DFT results

H5NBr2 (space group #44), under 6 GPa by HSE06+D3 => volume 12.5 Å³/atom
TaPt2SSe5 (space group #156), -1.6% biaxial strain parallel to (0001) by r2SCAN+D3(BJ) => volume 21.2 Å³/atom